DFT results

Crystal	Case	Method	Remark	Result
amorphous HfO2 with 6.7 OH per nm²	reaction Ge2H6 → GeH3* + GeH3*, 1.19 nm² cell, gas at 10 Pa	transition-state theory on HSE06-D3(BJ)//r2SCAN+rVV10	r2SCAN+rVV10 missed its lab check on sticking probabilities; a lower path may exist; one patch of a glass that a learned potential made; the product can fall back, so it assumes a further step that takes 1 s; with estimated vibrations	log10 of the net rate per site in s⁻¹, ignoring competing reactions (150 °C) -11.1; log10 of the net rate per site in s⁻¹, ignoring competing reactions (250 °C) -11.5; log10 of the net rate per site in s⁻¹, ignoring competing reactions (350 °C) -11.8; log10 of the net rate per site in s⁻¹, ignoring competing reactions (450 °C) -12.0
a-SiO$_{2}$ with an OH site density of 4.1 sites/nm²	reaction O-[C3H9Si]* + CoCp(CO)2 → O-Co(CO)2* + [C3H9Si]C5H5 (CoCp(CO)2 = dicarbonyl(cyclopentadienyl)cobalt) at a full inhibitor layer of (dimethylamino)trimethylsilane (bound by SiMe3(NMe2) + H* → SiC3H9* + C2H7N; 2.8 per nm²), less one molecule per cell,, surface cell area 1.45 nm², p = 10 Pa	transition-state theory on optB88-vdW//r2SCAN+rVV10	not checked against measurements; from a constrained structure, not a true saddle; one patch of a glass that a learned potential made; the final products' energy is unknown; the slab has a lower form; with estimated vibrations	log10 of the net rate per site in s⁻¹, ignoring competing reactions (150 °C) -40.3; log10 of the net rate per site in s⁻¹, ignoring competing reactions (250 °C) -32.7; log10 of the net rate per site in s⁻¹, ignoring competing reactions (350 °C) -27.5